{"compound": "Cs3MgH5", "space_group": "I4/mcm", "system": "(110) surface, ending in Cs2H2 over Cs and, on the other side, ending in Cs over 2 H", "method": "r2SCAN", "mean surface energy γ [J/m^2]": 0.24, "average isotropic surface stress (positive = tensile) [N/m]": 0.1}
{"compound": "(100)-oriented L12-ordered NiPt3 surface", "system": "terminated by 2 Pt, with NiPt beneath and, on the other side, NiPt-terminated, with 2 Pt beneath", "method": "r2SCAN", "mean surface energy γ [J/m^2]": 2.24, "average isotropic surface stress (positive = tensile) [N/m]": 3.1}
{"compound": "Hf2Ga3", "space_group": "Fdd2", "system": "(010) surface, ending in Ga over Hf and, on the other side, ending in Hf over Ga", "method": "r2SCAN", "mean surface energy γ [J/m^2]": 1.95, "average isotropic surface stress (positive = tensile) [N/m]": 1.8}
{"compound": "calcium indium nitride (Ca4In2N)", "space_group": "#141", "system": "(001) slab, Ca-terminated, with In beneath and, on the other side, Ca2N-terminated, with Ca beneath", "method": "r2SCAN", "mean surface energy γ [J/m^2]": 0.85, "average isotropic surface stress (positive = tensile) [N/m]": 1.0}
{"compound": "IrAu4Zn5", "space_group": "P4/mmm", "system": "(100) surface, ending in 5 Zn over IrAu4 and, on the other side, ending in IrAu4 over 5 Zn", "method": "r2SCAN", "mean surface energy γ [J/m^2]": 1.44, "average isotropic surface stress (positive = tensile) [N/m]": 1.5}
{"compound": "(101)-oriented AgInSeS surface", "space_group": "#24", "system": "Se-terminated, with In beneath and, on the other side, Ag-terminated, with S beneath", "method": "r2SCAN+rVV10", "mean surface energy γ [J/m^2]": 0.50, "average isotropic surface stress (positive = tensile) [N/m]": 0.1}
{"compound": "HfFeGe", "space_group": "P-62m", "system": "(11-21) surface, ending in 2 Ge over 2 Hf and, on the other side, ending in FeGe over Hf", "method": "r2SCAN", "mean surface energy γ [J/m^2]": 1.85, "average isotropic surface stress (positive = tensile) [N/m]": 1.5}
{"compound": "SrCu2GeS4", "space_group": "P3221", "system": "(10-10) surface, ending in half a plane of S over S and Cu and, on the other side, ending in half a plane of S over Ge", "method": "r2SCAN", "mean surface energy γ [J/m^2]": 0.62, "empty surface state depth below E_C [eV]": 0.33, "average isotropic surface stress (positive = tensile) [N/m]": 0.2}
{"compound": "Ba-Ag-Sn compound BaAgSn3", "space_group": "#107", "system": "(001) slab, terminated by half a layer of Ba, with Sn beneath and, on the other side, terminated by half a layer of Ba, with Ag beneath", "method": "r2SCAN", "mean surface energy γ [J/m^2]": 0.69, "average isotropic surface stress (positive = tensile) [N/m]": -0.2}
{"compound": "LaNiRhSbP", "space_group": "P4/nmm", "system": "(001) surface, ending in half a plane of La over Rh and, on the other side, ending in half a plane of La over Sb", "method": "r2SCAN", "mean surface energy γ [J/m^2]": 1.49, "average isotropic surface stress (positive = tensile) [N/m]": 0.2}
{"compound": "hafnium sulfide (Hf5S8)", "space_group": "#166", "system": "(10-11) slab, terminated by half a layer of S, with 2 Hf beneath and, on the other side, terminated by half a layer of S, with 3 Hf beneath", "method": "r2SCAN", "mean surface energy γ [J/m^2]": 0.88, "average isotropic surface stress (positive = tensile) [N/m]": 1.3}
{"compound": "LiReO4", "space_group": "P-1", "system": "(010) surface, ending in half a plane of O over LiO (out of Li2ReO2), Re, O and O and, on the other side, ending in O over LiReO (out of Li2ReO2), half a plane of O and LiO4", "method": "r2SCAN", "mean surface energy γ [J/m^2]": 0.19, "energy of occupied surface states above the valence band maximum [eV]": 0.22, "average isotropic surface stress (positive = tensile) [N/m]": 0.3}
{"compound": "(10-11)-oriented catamarcaite Cu6GeWS8 surface", "system": "terminated by 2 S, with Cu beneath and, on the other side, terminated by 4 S, with Cu2S2 beneath", "method": "r2SCAN", "mean surface energy γ [J/m^2]": 0.52, "energy of occupied surface states above the valence band maximum [eV]": 0.54, "empty surface state depth below E_C [eV]": 0.20, "average isotropic surface stress (positive = tensile) [N/m]": -0.6}
{"compound": "(010)-oriented perovskite YTiO3 surface", "system": "O-terminated, with Ti beneath and, on the other side, YO-terminated, with O beneath", "method": "r2SCAN", "mean surface energy γ [J/m^2]": 1.60, "average isotropic surface stress (positive = tensile) [N/m]": 1.1}
{"compound": "BaGe4O9", "space_group": "P321", "system": "(10-11) surface, ending in half a plane of O over Ge and, on the other side, ending in half a plane of O over Ge2O3", "method": "r2SCAN", "mean surface energy γ [J/m^2]": 1.27, "average isotropic surface stress (positive = tensile) [N/m]": 0.4}
{"compound": "MoN2", "space_group": "P-6m2", "system": "(10-12) surface, ending in N over MoN and, on the other side, ending in MoN over N", "method": "r2SCAN", "mean surface energy γ [J/m^2]": 2.48, "average isotropic surface stress (positive = tensile) [N/m]": 0.2}
{"compound": "hexagonal BaTiS3", "space_group": "P63/mmc", "system": "(11-21) surface, ending in BaS2 (out of BaS3) over Ti and, on the other side, ending in S (out of BaS3) over Ti", "method": "r2SCAN", "mean surface energy γ [J/m^2]": 0.43, "average isotropic surface stress (positive = tensile) [N/m]": 0.4}
{"compound": "Sc3CoIn2", "space_group": "P4/mmm", "system": "(001) surface, ending in Sc over Co and, on the other side, ending in In over Sc and In", "method": "r2SCAN", "mean surface energy γ [J/m^2]": 1.36, "average isotropic surface stress (positive = tensile) [N/m]": 1.3}
{"compound": "Ba-Co-Rh-Ga compound Ba2CoRhGa6", "space_group": "#166", "system": "(01-12) slab, terminated by half a layer of Ba, with 2 Ga beneath", "method": "r2SCAN", "mean surface energy γ [J/m^2]": 0.90, "average isotropic surface stress (positive = tensile) [N/m]": 1.6}
{"compound": "Sc-Fe-Ga compound ScFe6Ga6", "space_group": "#71", "system": "(101) slab, Ga-terminated, with Ga and 4 Fe beneath and, on the other side, ScFe2Ga2-terminated, with Ga beneath", "method": "r2SCAN", "mean surface energy γ [J/m^2]": 1.72, "average isotropic surface stress (positive = tensile) [N/m]": 0.5}
{"compound": "Ca3CuIrO6", "space_group": "C2/c", "system": "(110) surface, ending in CaO over O and, on the other side, ending in O over Ca", "method": "r2SCAN", "mean surface energy γ [J/m^2]": 1.20, "average isotropic surface stress (positive = tensile) [N/m]": 0.2}
{"compound": "holmium copper germanide (Ho2CuGe6)", "space_group": "#38", "system": "(001) slab, terminated by 2 Ge, with 2 Ge and Cu beneath and, on the other side, Ho-terminated, with Ge beneath", "method": "r2SCAN", "mean surface energy γ [J/m^2]": 1.13, "average isotropic surface stress (positive = tensile) [N/m]": 0.5}
{"compound": "indium aluminum nitride (InAlN2)", "space_group": "#26", "system": "(100) slab, AlN-terminated, with InN beneath and, on the other side, InN-terminated, with AlN beneath", "method": "r2SCAN", "mean surface energy γ [J/m^2]": 1.83, "empty surface state depth below E_C [eV]": 0.16, "average isotropic surface stress (positive = tensile) [N/m]": -0.5}
{"compound": "Sr-Pt-In compound Sr2Pt3In4", "space_group": "#189", "system": "(21-30) slab, Sr-terminated, with SrIn beneath and, on the other side, Sr2Pt-terminated, with Pt beneath", "method": "r2SCAN", "mean surface energy γ [J/m^2]": 0.92, "average isotropic surface stress (positive = tensile) [N/m]": 0.8}
{"compound": "(0001)-oriented Y8GeP3S4 surface", "space_group": "#166", "system": "terminated by half a layer of S, with 4 Y beneath", "method": "r2SCAN", "mean surface energy γ [J/m^2]": 1.33, "average isotropic surface stress (positive = tensile) [N/m]": -0.3}
{"compound": "holmium zirconium antimonide (HoZrSb)", "space_group": "#139", "system": "(101) slab, Sb-terminated, with Zr beneath and, on the other side, Ho-terminated, with Zr beneath", "method": "r2SCAN+rVV10", "mean surface energy γ [J/m^2]": 1.61, "average isotropic surface stress (positive = tensile) [N/m]": 1.6}
{"compound": "praseodymium rhodium germanide (PrRhGe3)", "space_group": "#107", "system": "(101) slab, Pr-terminated, with Ge beneath and, on the other side, Ge-terminated, with Ge and Rh beneath", "method": "r2SCAN", "mean surface energy γ [J/m^2]": 1.15, "average isotropic surface stress (positive = tensile) [N/m]": 1.5}
{"compound": "La-Cu-In compound LaCuIn", "space_group": "#189", "system": "(11-21) slab, CuIn-terminated, with La beneath and, on the other side, terminated by 2 Cu, with 2 La beneath", "method": "r2SCAN", "mean surface energy γ [J/m^2]": 0.98, "average isotropic surface stress (positive = tensile) [N/m]": 1.2}
{"compound": "Sc-Pd-Ga compound ScPd2Ga", "space_group": "#225", "system": "(111) slab, Sc-terminated, with Pd beneath and, on the other side, Pd-terminated, with Ga beneath", "method": "r2SCAN", "mean surface energy γ [J/m^2]": 1.50, "average isotropic surface stress (positive = tensile) [N/m]": 2.6}
{"compound": "SrLaO2(O2)", "space_group": "#8", "system": "(110) slab, Sr-terminated, with O beneath and, on the other side, O-terminated, with O and La beneath", "method": "r2SCAN", "mean surface energy γ [J/m^2]": 0.86, "average isotropic surface stress (positive = tensile) [N/m]": 0.0}
{"compound": "BaMg2Sn2", "space_group": "P4/nmm", "system": "(001) surface, ending in Ba over Sn, 2 Mg, Sn and Ba and, on the other side, ending in Mg over 2 Sn", "method": "r2SCAN", "mean surface energy γ [J/m^2]": 0.77, "average isotropic surface stress (positive = tensile) [N/m]": 0.3}
{"compound": "Sr-Ir-In compound Sr3Ir4In4", "space_group": "#217", "system": "(110) slab, In-terminated, with 2 Sr beneath and, on the other side, Ir-terminated, with SrIr2In2 beneath", "method": "r2SCAN", "mean surface energy γ [J/m^2]": 1.08, "average isotropic surface stress (positive = tensile) [N/m]": 1.0}